When Zr (α (hcp), P63/mmc) is measured, the mean surface energy is 1.9 J/m². When a (0001) slab of omega-zirconium (space group P6/mmm) (8.4 Å thick layer) is calculated with DFT-r2SCAN (remark: doubtful: it includes the strain energy of another functional's geometry), the surface energy γ is 2.17 J/m². We ran DFT-PBE on Mn$_{2}$AgAl (space group P4/mmm) (remark: not the ground state) and found that its formation enthalpy is 0.08 eV per atom. When the (110) surface of TiSnSe4 (space group Imma) (10.4 Å film) is calculated with DFT-r2SCAN, the CBM depth below vacuum is 5.27 eV. When the (001) surface of Pb3Se2Te (space group Immm) (19.8 Å film) is calculated with DFT-PBEsol, the calculated smallest valence-to-conduction band gap at the same k-point is 0.184 eV. We ran DFT-PBEsol on a neutral missing Ga atom (next to 4 P) in ordered Al$_{0.25}$In$_{0.25}$Ga$_{0.5}$P$_{0.75}$As$_{0.25}$ (space group Pm) (32-atom cell, μ$_{i}$ = μ$_{i}$(pure element)) and found that its energy of formation is 4.14 eV. We ran PBE+D3(BJ) on a neutral native Ga interstitial in Ga$_{2}$S$_{2}$Te (space group I4$_{1}$md) (30-atom cell, μ$_{i}$ = μ$_{i}$(pure element)) (remark: doubtful: it includes the strain energy of another functional's geometry) and found that its energy of formation is 1.54 eV. We ran DFT-HSE06 on a (010) film of YScInN3 (about 7 Å thick (on the ordered crystal's own axes)) and found that its CBM depth below vacuum is 2.18 eV. When ordered Cd$_{0.5}$Zn$_{0.5}$Al$_{2}$O$_{4}$ (space group Cm) is calculated with AM05, the calculated maximum gap around the Fermi energy is 2.074 eV and the calculated E$_{gap}$ (HOMO-LUMO) is 2.074 eV. When the (110) surface of RuGe (space group Pm-3m) (12.7 Å film) is calculated with rev-vdW-DF2 (remark: doubtful: it includes the strain energy of another functional's geometry), the surface energy γ is 1.35 J/m². When a two-dimensional crystal of Hf$_{2}$ZrPtS$_{8}$ is calculated with CHGNet 0.3.0 (machine-learned potential) (remark: doubtful: the cell and its end members may not have kept one structure), the ΔE$_{mix}$ vs. isostructural 2D HfZrS$_{4}$ and 2D HfPtS$_{4}$ is 8.866 meV atom⁻¹. When the (100) surface of Al5P2As3 (space group I-4m2) (5.9 Å film) is calculated with DFT-PBEsol, the CBM depth below vacuum is 5.21 eV. We ran PBE+D3(BJ) on As substituting for Se in Hg3SeTe2 (space group I-4m2) (1 in 5) (remark: doubtful) and found that its net spin magnetisation per cell is 0.407 μ_B and its largest local magnetic moment (spin contribution) is 0.096 μ_B. Measurements on bulk MgSiN2 (Pna21) find a band gap of 5.6 eV (X-ray emission and absorption). When a (110) slab of chalcopyrite magnesium silicon nitride (11.4 Å thick layer) is calculated with DFT-PBE, the calculated band gap E$_{g}$ is 2.69 eV. When β-silver telluride is calculated with r2SCAN+D3(BJ) (remark: doubtful), the electronic density of states near the Fermi level (within about 0.4 eV) is 0.042 states/eV per atom. When TiSiN$_{2}$O (space group Cm) is calculated with DFT-PBE, the mean nearest-neighbour (NN) distance of titanium for a coordination number of 4 is 1.930 Å. We ran DFT-PBEsol on a neutral Ge-on-Si antisite in SiGe (space group R-3m) (64-atom cell, Ge-rich) and found that its energy of formation is 0.03 eV. When a (100) slab of ε-Ag$_{3}$Sn (4.8 Å thick layer) is calculated with DFT (LDA), the surface energy γ is 0.91 J/m². When a (11$\bar{2}$0) slab of ordered Mg$_{0.5}$Cd$_{0.5}$Te (space group P3m1) (4.6 Å thick layer) is calculated with DFT-PBEsol, the CBM depth below vacuum is 3.20 eV. When a neutral C vacancy (site 7 of 8) in TiSiC2 (space group P1) (48-atom cell) is calculated with DFT-PBE (remark: doubtful: the moment doesn't fit the electron count, so bands are partly filled on this k-mesh), the net spin magnetisation per cell is 1.376 μ_B and the largest local magnetic moment (spin contribution) is 0.121 μ_B. Experimentally, Fe (δ, Im-3m) has a mean surface energy of 2.08 J/m² (at the melting point). When a (001) slab of Fe (iron) (space group Fm$\bar{3}$m) (3.4 Å thick layer) is calculated with vdW-DF-cx (remark: doubtful), the surface energy γ is 3.19 J/m². We ran MACE-MPA-0+D3(BJ) (machine-learned potential) on the (11-20) surface of ZnSiN2 (space group P3m1) (4.6 Å film) and found that its surface energy γ is 1.67 J/m². We ran DFT-r2SCAN on a (010) slab of Ti$_{3}$MoN$_{2}$ (space group Imm2) (4.2 Å thick layer) and found that its average nearest-neighbor distance is 2.012 Å, its distance between the top and bottom atomic planes of the slab is 2.525 Å and its shortest interatomic distance d$_{min}$ is 1.973 Å. When the (0001) surface of Ni3Sn (space group P63/mmc) (8.4 Å film) is calculated with DFT (LDA), the workfunction is 4.96 eV. We ran revTPSS on a (110) slab of half-Heusler VFeSb (10.2 Å thick layer) (remark: doubtful) and found that its workfunction is 4.25 eV. We ran DFT-r2SCAN on a (100) slab of MnFe$_{6}$ (space group C2/m) (13.1 Å thick layer) and found that its electronic density of states near the Fermi level (within about 0.2 eV) is 0.772 states/eV per atom, its spin polarisation of the electronic states near the Fermi level is -10.85 % and its largest local magnetic moment (spin contribution) is 2.933 μ_B. We ran DFT-r2SCAN on Fe$_{3}$MnPtNi (space group P4mm) and found that its electronic density of states near the Fermi level (within about 0.2 eV) is 0.443 states/eV per atom, its spin polarisation of the electronic states near the Fermi level is -11.82 % and its largest local magnetic moment (spin contribution) is 3.096 μ_B. We ran DFT-PBE on C substituting for N (site 2 of 3) in ScAl5N6 (space group R32) (16.7% C) and found that its unit-cell parameter a is 5.903 Å, its unit-cell parameter c is 12.91 Å, its mean distance between the dopant and its 5 nearest neighbours is 2.085 Å and its ΔV$_{atom}$/V$_{atom}$ is 2.830 %. When the (010) surface of TaNbAl6 (space group C2/m) (7.7 Å film) is calculated with optB88-vdW, the electronic density of states near the Fermi level (within about 0.2 eV) is 0.599 states/eV per atom. When a neutral missing Al atom (site 2 of 3) in Al$_{5}$InN$_{6}$ (space group P2/m) (24-atom simulation cell) is calculated with DFT-PBE (remark: doubtful), the net spin magnetisation per cell is 0.913 μ_B. We ran DFT-r2SCAN on the (11-20) surface of Tl3Br2I (space group P-6m2) (6.8 Å film) (remark: doubtful: it includes the strain energy of another functional's geometry) and found that its surface energy γ is 0.15 J/m². We ran DFT-r2SCAN on a (001) slab of NiFe (space group C2/m) (8.5 Å thick layer) and found that its workfunction is 4.12 eV. When HfGeSi4N8 (space group I-4) is calculated with GFN1-xTB (tight binding), the conduction-band effective mass is 1.20 m₀.